Simulation summary

Crystal	Case	Theory	Mean separation of the defect's boron atom from 3 neighbouring carbon atoms [Å]	Total spin magnetic moment [μB]
4H-silicon carbide	(Sc_{Si} + B_{Si}) complex, 4H polytype, charge -1, Cs symmetry	DFT (r2SCAN)	1.724	1